DFT results

With ωB97M-V//ωB97X-D3(BJ), we obtain for gaseous MoOClI (name: chloroiodooxomolybdenum) (remark: not checked against measurements) an adiabatic ionization energy of 9.08 eV and an adiabatic electron affinity of 2.35 eV.
With HSE, we obtain for fluorine substituting for oxygen in amorphous indium gallium oxide with In:Ga = 1:2 (remark: a learned potential made the glass; not checked against measurements) a standard deviation over sites of the reaction energy of filling the O vacancy (from ½F2, charge 0 when empty and +1 when filled, Fermi level at the conduction band minimum) of 0.50 eV and a standard deviation over sites of the reaction energy of filling the O vacancy (from ½F2, charge +2 when empty and +1 when filled, Fermi level at the conduction band minimum) of 0.67 eV.
Calculations on the reaction PhSH → SPh* + H* (by S-H scission, with the H going to the surface's N; PhSH = benzenethiol) on clean TiN (100) facet (lateral cell area: 1.16 nm²) with rev-vdW-DF2//r2SCAN+rVV10 (remark: not checked against measurements) yield a reaction energy (from the separated reactants to the adsorbed products) of -1.23 eV.
With rev-vdW-DF2//r2SCAN+rVV10, we obtain for the reaction N(g) → N(surface) on Al(110) slab, initially bare, with N surface coverage of 4.4 atoms per square nanometre (lateral cell area of 0.90 nm²) (remark: r2SCAN+rVV10 missed its lab check; a rebuilt layer, which a real surface needn't reach) a mean reaction energy (from zero up to this coverage) of -6.78 eV.
With ωB97M-V//r2SCAN+rVV10, we obtain for the reaction N-HfCl3* + N2H4 → N-HfCl2(NHNH2)* + HCl (co-reactant's ligand exchange; following N-H* + HfCl4 → N-HfCl3* + HCl; the grafted Hf is bonded to one N and three NH2 of the surface) on β-Si3N4(0001), surface coverage 6.0 NH2 nm⁻² and 6.0 NH nm⁻² (1.50 nm² slab cell) (remark: not checked against measurements) an adsorption energy before reaction (negative if bound) of -0.70 eV, a reaction energy (from the separated reactants to the separated products) of 0.98 eV, a reaction energy (from the separated reactants to the separated products, at the best site found) of 0.86 eV, a reaction energy (from the separated reactants to the adsorbed products, before desorption) of 0.42 eV and a desorption energy of the gaseous product of 0.56 eV.
Calculations on HCOOH on the (111) surface of iridium with r2SCAN+rVV10//rev-vdW-DF2 (remark: the same calculation in rev-vdW-DF2 missed its lab check on binding energies) yield a harmonic free energy of adsorption at 10 Pa (200 °C) of 0.26 eV, a harmonic free energy of adsorption at 10 Pa (300 °C) of 0.51 eV and a harmonic free energy of adsorption at 10 Pa (400 °C) of 0.75 eV.
With transition-state theory with Eckart tunneling on PW6B95-D3(BJ)//ωB97X-D3(BJ), we obtain for the gas-phase protolysis Ir(C2H4)2Cp + CH3OH → Ir(C2H4)2(CH3O) + CpH (remark: the same calculation in ωB97M-V missed its lab check on rates) a log10 of the rate constant in cm³ molecule⁻¹ s⁻¹ (100 °C, high-pressure limit) of -35.4, a log10 of the rate constant in cm³ molecule⁻¹ s⁻¹ (200 °C, high-pressure limit) of -29.9, a log10 of the rate constant in cm³ molecule⁻¹ s⁻¹ (300 °C, high-pressure limit) of -27.0 and a log10 of the rate constant in cm³ molecule⁻¹ s⁻¹ (400 °C, high-pressure limit) of -25.1.
Calculations on the bcc Mo(110) / 7.2 N atoms per nm² / hcp Ru(0001) junction (bottom-to-top order, 14:15 surface-cell match, maximum strain 1.4%, 11° twist between close-packed rows of successive crystals) with r²SCAN (remark: an idealized interface) yield a net Bader charge per area of the N of -10.8 e/nm².
With rev-vdW-DF2 on r2SCAN+rVV10 geometries, we obtain for the reaction Si-O + HF → Si-F + H-O of one molecule with one Si-O bond in amorphous SiO_x (x = 1.5) in a supercell of composition Si44O66 (for a representative 1.63 Å Si–O bond, attacked Si coordinated by 3 O and 1 Si, leaving O by 2 Si, Si–O–Si angle 137°) (remark: the same calculation in r2SCAN+rVV10 missed its lab check on reaction energies; the glass is a bond-switching model) a reaction energy (from the free gas and the empty glass, negative if favourable) of 0.46 eV.
With HSE, we obtain for oxygen vacancy near the a-HfO2/a-In2O3 interface (0.7 Å from interface 2 in a-HfO2, coordinated by 2 Hf and 2 In) (remark: one site in one model; one charge is only metastable; a nearby site is lower; a lower state of another sort isn't counted; not converged with the cell's size; a lower structure may be missing; this method missed its lab check; includes rebonding) a mass-weighted displacement ΔQ between the charge states (+2/0) of 15.3 amu^½ Å.
With r2SCAN+rVV10, we obtain for the reaction Si-N + HF → Si-F + H-N of one molecule with one Si-N bond in hydrogenated amorphous SiCN with 39 atomic percent hydrogen (simulated as Si36N22C28H54) (at one 1.73 Å bond picked as typical, with the attacked Si bonded to 1 H and 3 N, and the leaving N to 3 Si at angles of 100° and 131° to the bond, in the product) (remark: the glass is a bond-switching model; the attacked bond doesn't fully break) a distance from the attacked Si to the leaving N of 1.97 Å, a distance from the attacked Si to the molecule's F of 1.68 Å, a distance from the molecule's F to the transferred H of 3.22 Å and a distance from the leaving N to the transferred H of 1.03 Å.
Calculations on an As dangling bond (backed by one As, one Ga and one In) with added H near the interface of Al2O3 on As-terminated In0.5Ga0.5As(001) (in the In0.5Ga0.5As layer, 1.3 Å from its lower arsenic-terminated (001) boundary with Al2O3 (interface 2)) with HSE (remark: one site in one model; a lower structure may be missing; not checked against measurements) yield a passivation reaction energy (negative if exothermic) exchanging atoms with H2 molecules (Fermi level at mid-gap of In0.5Ga0.5As) of -0.28 eV.
Calculations on the gas-phase dissociative ionization e⁻ + Mo(NtBu)(NMe2)2 → Mo(NMe2)2 + NtBu⁺ (rearranged) + 2 e⁻ with ωB97M-V//ωB97X-D3(BJ) (remark: not checked against measurements; a ground state's spin is unsure) yield a thermochemical threshold energy at 0 K of 10.61 eV.
With PBEsol on HSE06 geometries, we obtain for interstitial Ag (charge +1; 0.5 Å into the amorphous In3GaZn2O8 from the interface; nearest its centre are Ag at 0.0 Å, O at 2.2 Å and O at 2.2 Å) in a stack of amorphous HfO2 on amorphous In3GaZn2O8 (remark: atoms' shifts narrowly missed their lab check; one small model of the interface; includes a wider rearrangement of the stack; atoms move off their sites) an initial-state Zn 2p binding-energy shift caused by the defect (one atom 2.7 Å from the defect's centre) of 0.14 eV, an initial-state O 1s binding-energy shift caused by the defect (one atom 2.9 Å from the defect's centre) of 0.52 eV, an initial-state O 1s binding-energy shift caused by the defect (one atom 3.1 Å from the defect's centre, the lower in value of 2 sorts there) of -0.01 eV, an initial-state O 1s binding-energy shift caused by the defect (one atom 3.1 Å from the defect's centre, the higher in value of 2 sorts there) of 0.10 eV, an initial-state Hf 4f binding-energy shift caused by the defect (one atom 3.1 Å from the defect's centre, the lower in value of 2 sorts there) of 0.01 eV and an initial-state Hf 4f binding-energy shift caused by the defect (one atom 3.1 Å from the defect's centre, the higher in value of 2 sorts there) of 0.18 eV.
Calculations on the gas-phase dissociation TiCl4⁺ → TiCl3⁺ + Cl with ωB97M-V//ωB97X-D3(BJ) (remark: not checked against measurements) yield a dissociation energy at 0 K of 1.47 eV.
Calculations on the reaction Ta(CH3O)5(g) + 2 SiH2Cl2(g) → TaSi2(s) + 5 CO(g) + 15/2 H2(g) + 4 HCl(g) with ωB97M-V with measured sublimation enthalpies and rev-vdW-DF2's formation energy of the solid (remark: this method missed its lab check) yield a reaction enthalpy at 298 K of 10.24 eV.
Calculations on gaseous Co(O2CH)2 (name: bis(formato)cobalt) with binary-encounter-Bethe (BEB) theory on Hartree-Fock orbitals with an ωB97M-V threshold (remark: not checked against measurements; Hartree-Fock's electronic state may differ from DFT's) yield a peak total electron-impact ionization cross section of 11.0 Å² and an electron energy at the peak of the ionization cross section of 106 eV.
With HSE06 on r2SCAN+rVV10 geometries, we obtain for Pca2_1 HfO2:Sc with 6.25% Sc on the cation sublattice and 1.56% compensating plus 3.12% uncompensated V_O on the O sublattice (0 GPa, one Hf30Sc2O61 quasirandom supercell, spatially uniform +P to −P switching, cross-plane oxygen motion through Pbcm) (remark: not checked against measurements) a switching barrier of 196.0 meV per formula unit.
With r2SCAN+rVV10//rev-vdW-DF2, we obtain for *CH3CHCH → *CH2CHCH + *H over Cu(111) (remark: the same calculation in rev-vdW-DF2 missed its lab check) an activation barrier from the adsorbed reactant of 1.10 eV.
Calculations on an isolated slab with 4 metal-atom layers built from bulk ferroelectric Pca21 HfO2 in the (010) orientation (polar c axis, bare surfaces) with r2SCAN on r2SCAN+rVV10 geometries (remark: not checked against measurements) yield an energy of the crystal that it was cut from relative to the bulk monoclinic (P21/c) phase of 61.7 meV per cation.
Calculations on an O atom (bonded to 2 Ga and 1 Zn; 3.85 Å from the defect) at an O vacancy holding one H (charge -1; as H on metal; the missing O was bonded to 1 In, 1 Ga and 1 Zn; nearest metals Zn at 1.8 Å, In at 2.4 Å, Ga at 2.8 Å, In at 2.9 Å and Zn at 3.0 Å) in InGaZnO4 (amorphous, low density, 5.53 g/cm³) with LAK on r2SCAN geometries (remark: such values missed their lab check; a learned potential made the glass; metals trap two of the electrons, and in HSE06 such forms are almost never as stable as charge +1; includes a lasting rearrangement of the glass) yield a quadrupole coupling C_Q of ¹⁷O of 5.06 MHz.
Calculations on an O atom (bonded to 4 Ga; to 3 Ga without the defect; 2.91 Å from the defect) at an O vacancy holding one H (charge -1; as H on metal; the missing O was bonded to 3 Ga; nearest metals Ga at 1.5 Å, Ga at 1.7 Å, Ga at 1.9 Å, Ga at 3.3 Å and Ga at 3.5 Å) in amorphous Ga-Zn oxide (Ga:Zn = 5:1) with r²SCAN (remark: such values missed their lab check; a learned potential made the glass; metals trap two of the electrons, and in HSE06 such forms are almost never as stable as charge +1) yield a quadrupole coupling C_Q of ¹⁷O of 3.24 MHz and a field-gradient asymmetry η of 0.56.
With r2SCAN+rVV10, we obtain for zinc blende Ga0.75Sc0.25N doped with 16.7% Al on the cation sites (fully relaxed, single Ga28Sc12Al8N48 SQS) an effective coordination number of N of 3.9 and a mean bond length of N of 1.968 Å.
With DFT-LDA, we obtain for P21/c ZrO2 co-doped with 6.25% Al and 3.12% Ce on the cation sublattice, charge-compensated by vacancies on 1.56% of O sites (fully relaxed, single Zr29Al2CeO63 SQS) (remark: not checked against measurements) a mean optical permittivity of 5.28.